Computed values

NH2 on an initially clean (100) surface of TiC, coverage 0.82 per nm², intact
functional: r2SCAN+rVV10
shortest N-Ti bond length between adsorbate and surface: 2.16 Å
shortest N-C bond length between adsorbate and surface: 1.49 Å
largest change in d(N–H) from the free to the adsorbed molecule: -0.007 Å